crystal, space group, case, theory, remark, result
3C-carborundum, -, "hydrogen interstitial paired with a phosphorus-on-silicon substitution, 3C polytype, charge +1, spin 1/2, about C3v symmetry, nucleus: P with 1 H at 1.72 Å and 3 C at 1.77 Å, part of the defect and with the most spin", PBEsol on HSE06 geometries, this charge is never the stable one, atomic spin population (Voronoi partitioning) 0.284 electrons
monoclinic HfO2, P21/c, "Mg on Hf's site next to N on O's site, charge 0, spin 1/2, on the O site with 3 Hf at a mean 2.08 Å, about C1 symmetry, nucleus: Hf with 6 O at 2.04 to 2.27 Å and 1 N at 2.24 Å, 2.24 Å from the atom with the most spin", r2SCAN on HSE06 geometries, -, atomic spin population (Voronoi partitioning) -0.004 electrons
magnesium monoxide, -, "vanadium-on-magnesium substitution, charge 0, spin 3/2, about Oh symmetry, nucleus: V with 6 O at 2.14 Å, part of the defect and with the most spin", PBEsol on HSE06 geometries, -, atomic spin population (Voronoi partitioning) 2.585 electrons
indium monophosphide, -, "phosphorus vacancy defect paired with a carbon-on-phosphorus substitution, charge +1, spin 1/2, about Cs symmetry, nucleus: P with 4 In at 2.53 to 2.58 Å, 2.53 Å from the atom with the most spin", PBEsol on HSE06 geometries, this charge is never the stable one, atomic spin population (Voronoi partitioning) 0.040 electrons
elemental silicon, -, "substitutional tellurium impurity paired with a substitutional gold impurity, charge 0, spin 1/2, about Cs symmetry, nucleus: Si with 4 Si at 2.34 to 2.36 Å, 5.77 Å from the atom with the most spin, mean of 2 alike", HSE06 hybrid DFT, -, atomic spin population (Voronoi partitioning) 0.015 electrons; s contribution to the site's PAW-sphere spin magnetisation 0.001 electrons; p-projected spin magnetization within the atom's PAW sphere 0.006 electrons
alpha-aluminum(III) oxide, -, "zinc-on-aluminum substitution paired with an yttrium-on-aluminum substitution, charge 0, spin 1/2, about C1 symmetry, nucleus: O with 4 Al at 1.86 to 2.00 Å, 2.48 Å from the atom with the most spin", r2SCAN on HSE06 geometries, -, atomic spin population (Voronoi partitioning) 0.094 electrons
hafnium zirconate, "Pc, monoclinic", "oxygen vacancy defect paired with an yttrium-on-hafnium substitution, polar orthorhombic phase, Hf and Zr in alternate (001) planes, charge 0, spin 1/2, on the O site with 2 Hf and 1 Zr at a mean 2.11 Å, about C1 symmetry, nucleus: Y with 7 O at 2.21 to 3.02 Å, part of the defect, 3.8 Å from the atom with the most spin", HSE06 hybrid DFT, -, atomic spin population (Voronoi partitioning) 0.193 electrons; s contribution to the site's PAW-sphere spin magnetisation 0.014 electrons; p-projected spin magnetization within the atom's PAW sphere 0.041 electrons; d-projected spin magnetization within the atom's PAW sphere 0.055 electrons; f-orbital spin population in the atom's PAW sphere 0.003 electrons
rutile tin(IV) oxide, "P42/mnm, tetragonal", "calcium-on-tin substitution, charge -1, spin 1/2, about Cs symmetry, nucleus: Sn with 6 O at 2.05 to 2.07 Å, 4.72 Å from the atom with the most spin, mean of 2 alike", HSE06 hybrid DFT, -, atomic spin population (Voronoi partitioning) 0.000 electrons; d-projected spin magnetization within the atom's PAW sphere 0.001 electrons
cubic yttrium sesquioxide, -, "yttrium vacancy defect paired with a fluorine-on-oxygen substitution, charge -1, spin 1/2, on the Y site with 6 O at a mean 2.28 Å, about C1 symmetry, nucleus: Y with 6 O at 2.23 to 2.32 Å, 2.3 Å from the atom with the most spin", HSE06 hybrid DFT, this charge is never the stable one, atomic spin population (Voronoi partitioning) -0.006 electrons; s contribution to the site's PAW-sphere spin magnetisation -0.001 electrons; p-projected spin magnetization within the atom's PAW sphere -0.004 electrons; d-projected spin magnetization within the atom's PAW sphere -0.008 electrons; f-orbital spin population in the atom's PAW sphere 0.001 electrons
hafnium(IV) silicate, "I41/amd, tetragonal", "nickel-on-hafnium substitution, charge -2, spin 1, about C2v symmetry, nucleus: Ni with 6 O at 2.07 to 2.20 Å, part of the defect and with the most spin", DD-PBE0 on HSE06 geometries, -, atomic spin population (Voronoi partitioning) 1.816 electrons
hexagonal lanthanum sesquioxide, "P-3m1, trigonal", "hafnium-on-lanthanum substitution paired with a hafnium-on-lanthanum substitution, charge -1, spin 1/2, about C1 symmetry, nucleus: Hf with 6 O at 2.10 to 2.17 Å, part of the defect, 3.79 Å from the atom with the most spin", r2SCAN on HSE06 geometries, this charge is never the stable one; the cell is far too small for this state, atomic spin population (Voronoi partitioning) 0.003 electrons
monoclinic zirconium(IV) oxide, -, "titanium-on-zirconium substitution paired with a fluorine-on-oxygen substitution, charge 0, spin 1/2, on the O site with 3 Zr at a mean 2.09 Å, about C1 symmetry, nucleus: Zr with 7 O at 2.07 to 2.26 Å, 3.41 Å from the atom with the most spin", r2SCAN on HSE06 geometries, -, atomic spin population (Voronoi partitioning) 0.007 electrons